| Crystal | System | Theory | Remark | Result |
|---|---|---|---|---|
| H interstitial near the interface between Al₂O₃ and In-terminated InP(001) | 0.7 Å into the amorphous Al2O3 from interface 2, the lower cation-terminated (001) face of InP against Al2O3, bonded to 1 O at charge +1, bonded to 1 In at charge -1 | HISS | one site in one model; one charge is only metastable; includes a wider rearrangement of the stack; the H stays a proton, with its electrons on the stack's own atoms; its depth differs with its charge; the same calculation in HSE06 missed its lab check | E(+1/0) − EV, with EV of InP 2.91 eV |
| V_O near the HfO₂/InP(001) interface (In-terminated InP) | 1.2 Å into the amorphous HfO2 from interface 1, the upper cation-terminated (001) face of InP against HfO2, at a site bonded to 2 Hf + 1 In | HSE06 | one site in one model; a metastable level; a nearby site is lower; a lower state of another sort isn't counted; a lower structure may be missing; this method missed its lab check | E(+2/+1) − EV, with EV of InP 1.16 eV; thermodynamic transition level (+2/+1), energy below the conduction band edge of InP 0.16 eV; thermodynamic charge-state transition energy (+2/+1) measured from the valence band top of amorphous HfO₂ 2.90 eV; (+2/+1) charge transition level below the CBM of amorphous HfO₂ 2.66 eV |